DFT results

r²SCAN+rVV10 gives PtH₂Br₄ (space group P1̄) an electron effective mass m* of 0.78 m0. r²SCAN+rVV10 gives Na4BaBi2 (space group R-3m) a theoretical smallest valence-to-conduction band separation at the same k-point of 0.70 eV and a theoretical band gap in the presence of spin-orbit coupling of 0.19 eV. r²SCAN gives SrPt4P6 (space group C2/c) a shear modulus μ of 78.7 GPa, a modulus of elasticity in tension of 202 GPa, a Poisson ratio of 0.28, a theoretical density of 9.15 g cm⁻³, a bulk modulus of 154 GPa and a Ranganathan–Ostoja-Starzewski anisotropy index of 0.74. r²SCAN gives Rh5Zn2Sn (space group I4/mmm) a Rh 4d partial density of states at the Fermi level per eV per Rh atom of 0.61, a Zn 3d partial density of states at the Fermi level per eV per Zn atom of 0.018, a Sn 5s partial density of states at the Fermi level per eV per Sn atom of 0.14 and a Sn 5p partial density of states at the Fermi level per eV per Sn atom of 0.16. r²SCAN predicts that Ca₆Rh₂Sn (space group Immm) has a g(E_F) of 0.41 per eV per atom. r²SCAN predicts that Ag₂Zn₈Ga (space group C2/m) has a principal EFG component V_zz at the Ag site of -2.05 ×10²¹ V/m², a η_Q(Ag) of 0.25, a principal EFG component V_zz at the Ga site of 4.03 ×10²¹ V/m², a η_Q(Ga) of 0.75, a Ga quadrupolar coupling constant C_Q (absolute value) of 16.7 MHz and a highest pure quadrupole resonance frequency of gallium of 9.08 MHz. HSE06 predicts that NaNiGaF₆ (space group P4₂nm) has a largest sphere-integrated Ni moment magnitude of 1.77 μB. r²SCAN gives Cu₅Al₂ (space group Cccm) a shortest Cu–Cu distance of 2.47 Å and a shortest Cu–Al bond length of 2.51 Å. r²SCAN predicts that Yb₂(C₂O₄)(HPO₃)₂·4H₂O (space group P1̄) has an on-site magnetic moment m_Yb of 0.95 μB. r²SCAN+rVV10 predicts that K₃Y₂PuSe₆ (space group C2/m) has an average atomic basin volume of potassium from Bader analysis of 21.3 Å³, an average atomic basin volume of yttrium from Bader analysis of 15.4 Å³, an average atomic basin volume of plutonium from Bader analysis of 21.6 Å³ and an average atomic basin volume of selenium from Bader analysis of 38.7 Å³. r²SCAN predicts that Ca₆Au₅Ga (space group Immm) has a bulk modulus of 54 GPa. r²SCAN+SOC predicts that K₂SrBe₂Cl₈ (space group R3̄m) has a magnitude of the valence-band spin splitting of 0.00 meV, a spin-splitting parameter α of the valence band of 0.00 eV Å, a conduction-band spin splitting of 0.00 meV and a spin-splitting strength α in the conduction band of 0.00 eV Å. GW (G0W0 from r²SCAN) gives RuPSe (space group P2₁/c) a theoretical E_g of 0.6 eV. r²SCAN+rVV10 gives TlNpS₂Cl (space group P2₁/m) a hole effective mass along b of 1.7 m0 and a hole effective mass along the c axis of 2.8 m0. r²SCAN predicts that FeNiPd4 (space group Cmmm) (remark: metallic, and in good metals electrons carry most of the heat) has a Pugh ratio (K/G) of 2.63, a longitudinal sound velocity of 5.08 km/s, a shear-wave speed c_s of 2.55 km/s, a Debye sound velocity v_D of 2.86 km/s, a Debye temperature θ_D of 355 K and a minimum lattice thermal conductivity of 0.98 W m-1 K-1. r²SCAN predicts that trinickel diarsenide (space group Ibam) has a shortest Ni–As bond length of 2.32 Å. r²SCAN gives LaSn (space group Cmcm) a DOS(E_F) (with SOC) of 0.73 per eV per atom. HSE06 gives tellurium tetrafluoride (space group P2₁2₁2₁) a theoretical smallest valence-to-conduction band separation at the same k-point of 5.88 eV, a theoretical band gap in the presence of spin-orbit coupling of 5.70 eV and a theoretical min. direct gap (incl. SOC) of 5.70 eV. r²SCAN+rVV10 predicts that ordered Mg₀.₆Hg₀.₄Se (space group I4̄m2) has an ab-plane effective electron mass of 0.15 m0 and an electron m* (∥ c) of 0.20 m0. r²SCAN gives Rb2UF8 (space group Imm2) a formation energy per atom of -3.4 eV/atom. r²SCAN+rVV10 shifted to the HSE06 gap gives C15H18N2O (space group P1) a refractive index at 589 nm in a direction 38° from the a axis of 1.70, a principal refractive index at 589 nm approximately along b* of 1.72 and a 589 nm refractive index for polarization 42° off the c-axis of 1.82. r²SCAN+rVV10 shifted to the HSE06 gap gives RbK₂AsCl₆ (space group R3) a long-wavelength limit of the optical refractive index n_∞ of 1.78, a high-frequency dielectric constant ε_∞ of 3.17, a refractive index n (λ = 589 nm) of 1.84, a long-wavelength birefringence of 0.011, a birefringence (λ = 589 nm) of 0.011 and a reciprocal dispersive power of 19. r²SCAN predicts that BaCa₂MgAu₄ (space group R3̄m) (remark: metallic, and in good metals electrons carry most of the heat) has a Pugh ratio (K/G) of 4.76, a longitudinal sound velocity of 2.40 km/s, a shear-wave speed c_s of 0.97 km/s, a Debye sound velocity v_D of 1.10 km/s, a Debye temperature θ_D of 111 K and a minimum lattice thermal conductivity of 0.28 W m-1 K-1. r²SCAN+U predicts that InV(PO₄)₂ (space group C2/m) has an effective mass of holes at 5° to the bc-plane normal of 8.7 m0 and a hole effective mass along b of 18 m0.